DFT results

Formula & Space group & Case & Method & Remark & Result \\
\hline
diamond (carbon) & - & aluminum on a lattice site complexed with oxygen on a lattice site, in its lowest form at each charge & DD-r²SCAN & - & relaxation volume (charge +1, Fermi level at the valence band top) 10.6 Å³; relaxation volume (charge +1, Fermi level at the conduction band bottom) 11.5 Å³; slope of the formation energy with tensile biaxial strain in the (001) plane (charge +1, Fermi level at the valence band top) -554 meV/%; slope of the formation energy with tensile strain under uniaxial stress along [110] (charge +1, Fermi level at the valence band top, minimum over orientations) -314 meV/%; slope of the formation energy with tensile strain under uniaxial stress along [110] (charge +1, Fermi level at the valence band top, maximum over orientations) -234 meV/% \\
zinc blende silicon carbide & - & fluorine atom occupying a carbon lattice site, in its lowest form at each charge & DD-r²SCAN & not checked against measurements & relaxation volume (charge +2, Fermi level at the valence band top) 5.1 Å³; relaxation volume (charge +2, Fermi level at the conduction band bottom) 4.5 Å³; slope of the formation energy with tensile biaxial strain in the (001) plane (charge +2, Fermi level at the valence band top) -100 meV/%; slope of the formation energy with tensile strain under uniaxial stress along [110] (charge +2, Fermi level at the valence band top, minimum over orientations) -54 meV/%; slope of the formation energy with tensile strain under uniaxial stress along [110] (charge +2, Fermi level at the valence band top, maximum over orientations) -52 meV/% \\
InGaZnO4 & P2/m & interstitial Li, with its cations ordered, in the lowest form on its migration path & HSE06 & a rival form or path lies close; not checked against measurements & relaxation volume (charge +1, Fermi level at the valence band top) 6.2 Å³; relaxation volume (charge +1, Fermi level at the conduction band bottom) 9.9 Å³ \\
β-gallia & - & iron interstitial, in the lowest form on its migration path & PBEsol & a rival form or path lies close; not checked against measurements & relaxation volume (charge +3, Fermi level at the valence band top) 16.2 Å³; relaxation volume (charge +3, Fermi level at the conduction band bottom) 38.1 Å³ \\
monoclinic HfO2 & P21/c & interstitial C, in its lowest form at each charge & r2SCAN & not checked against measurements & relaxation volume (charge +4, Fermi level at the valence band top) 0.0 Å³; relaxation volume (charge +4, Fermi level at the conduction band bottom) 3.5 Å³; slope of the formation energy with tensile biaxial strain in the (001) plane (charge +4, Fermi level at the valence band top) -97 meV/%; slope of the formation energy with tensile strain under uniaxial stress along [100] (charge +4, Fermi level at the valence band top) 168 meV/% \\
hexagonal ruthenium metal (Ru) & P6$_{3}$/mmc & interstitial phosphorus diffusion, at the highest saddle for diffusion in three dimensions, P next to 4 Ru & r2SCAN & rough, from a coarse k-mesh & relaxation volume 20.8 Å³ \\
MnP-type NiSi & Pnma & S on Si's site & PBEsol & not checked against measurements & relaxation volume 1.2 Å³; slope of the formation energy with tensile biaxial strain in the (001) plane -29 meV/%; slope of the formation energy with tensile strain under uniaxial stress along [100] -1 meV/% \\
monoclinic HZO (HfZrO$_{4}$) & Pc & fluorine atom occupying an oxygen lattice site complexed with a fluorine atom occupying an oxygen lattice site, an ordered alloy, in its lowest form at each charge & DD-r²SCAN & not checked against measurements & relaxation volume (charge -2, Fermi level at the valence band top) 5.6 Å³; relaxation volume (charge -2, Fermi level at the conduction band bottom) 1.3 Å³; slope of the formation energy with tensile biaxial strain in the (001) plane (charge -2, Fermi level at the valence band top) 31 meV/%; slope of the formation energy with tensile strain under uniaxial stress along [100] (charge -2, Fermi level at the valence band top) 86 meV/% \\
Si & P63/mmc & Se on Si's site at the I3 (T2) stacking fault on (0001), charge 0 & r²SCAN (VASP) & - & relaxation volume (far from the fault) 5.7 Å³ \\
tetragonal molybdenum disilicide (MoSi$_{2}$) & I4/mmm & titanium atom occupying a molybdenum lattice site & r2SCAN & - & relaxation volume (225-site supercell) 1.4 Å³; distance from the defect atom to the nearest Si atom 2.59 Å; Bader charge of the Ti defect atom 1.17 e \\
cubic yttrium(III) oxide & - & nickel atom occupying an yttrium lattice site, in its lowest form at each charge & HSE06 & not checked against measurements & relaxation volume (charge 0) -13.2 Å³ \\
theta-aluminium oxide & - & gallium atom occupying an aluminum lattice site, in its lowest form at each charge & HSE06 & not checked against measurements & relaxation volume (charge 0) 2.4 Å³; slope of the formation energy with tensile biaxial strain in the (001) plane (charge 0) -42 meV/%; slope of the formation energy with tensile strain under uniaxial stress along [100] (charge 0) -11 meV/% \\
cubic cobalt monosilicide (CoSi) & P2$_{1}$3 & off-center substitutional N at the Co site & r2SCAN & - & relaxation volume (216-site supercell) 3.1 Å³; distance from the defect atom to the nearest Si atom 1.74 Å; displacement of the N defect atom from the center of its site 1.10 Å; Bader charge of the N defect atom -2.20 e \\
B1 titanium monocarbide & - & nickel atom occupying a titanium lattice site & PBEsol & not checked against measurements & relaxation volume -2.9 Å³; slope of the formation energy with tensile biaxial strain in the (001) plane 74 meV/%; slope of the formation energy with tensile strain under uniaxial stress along [100] 30 meV/% \\
cubic calcium fluoride (CaF$_{2}$) & Fm-3m & fluorine monovacancy, in its lowest form at each charge & DD-r²SCAN & not checked against measurements & relaxation volume (charge 0) 1.3 Å³ \\
diamond-cubic germanium & Fd-3m & oxygen on a lattice site, in its lowest form at each charge & DD-r²SCAN & - & relaxation volume (charge 0) -13.1 Å³; slope of the formation energy with tensile biaxial strain in the (001) plane (charge 0, minimum over orientations) -7 meV/%; slope of the formation energy with tensile biaxial strain in the (001) plane (charge 0, maximum over orientations) 248 meV/%; slope of the formation energy with tensile strain under uniaxial stress along [110] (charge 0, minimum over orientations) -3 meV/%; slope of the formation energy with tensile strain under uniaxial stress along [110] (charge 0, maximum over orientations) 123 meV/% \\
wurtzite GaN & P63mc & interstitial Au, in its lowest form at each charge & DD-r²SCAN & not checked against measurements & relaxation volume (charge 0) 23.9 Å³; slope of the formation energy with tensile biaxial strain in the (001) plane (charge 0) -512 meV/%; slope of the formation energy with tensile strain under uniaxial stress along [100] (charge 0, minimum over orientations) -218 meV/%; slope of the formation energy with tensile strain under uniaxial stress along [100] (charge 0, maximum over orientations) -131 meV/% \\
beta-silicon nitride & P6$_{3}$/m & aluminum interstitial, in the lowest form on its migration path & r2SCAN & not checked against measurements & relaxation volume (charge +3, Fermi level at the valence band top) 1.2 Å³; relaxation volume (charge +3, Fermi level at the conduction band bottom) 8.2 Å³ \\
fcc iridium & Fm-3m & fluorine interstitial, in the lowest form on its migration path & PBEsol & this method missed its lab check & relaxation volume 13.8 Å³ \\
orthorhombic rhodium silicide (RhSi) & Pnma & V_Rh–N complex, N next to 3 Si and 1 Rh & r2SCAN & rough, from a coarse k-mesh & relaxation volume -0.8 Å³ \\
tetragonal titanium trialuminide (TiAl$_{3}$) & I4/mmm & V_Al–C complex, the lowest of the inequivalent Al sites, C next to 2 Ti and 3 Al & r2SCAN & rough, from a coarse k-mesh & relaxation volume 1.8 Å³ \\
hexagonal Al-Y compound Al$_{3}$Y & P6$_{3}$/mmc & antisite aluminum on the yttrium sublattice & r2SCAN & - & relaxation volume (96-site supercell) -10.3 Å³; Bader charge of the antisite Al atom 0.19 e \\
MgO & Fm-3m & Zr on Mg's site, in its lowest form at each charge & DD-r²SCAN & not checked against measurements & relaxation volume (charge 0) 10.7 Å³ \\
c-boron nitride & - & manganese atom occupying a boron lattice site, in its lowest form at each charge & r2SCAN & the spin is unsure; not checked against measurements & relaxation volume (charge 0) 10.3 Å³; slope of the formation energy with tensile biaxial strain in the (001) plane (charge 0, minimum over orientations) -485 meV/%; slope of the formation energy with tensile biaxial strain in the (001) plane (charge 0, maximum over orientations) -351 meV/%; slope of the formation energy with tensile strain under uniaxial stress along [110] (charge 0, minimum over orientations) -244 meV/%; slope of the formation energy with tensile strain under uniaxial stress along [110] (charge 0, maximum over orientations) -177 meV/% \\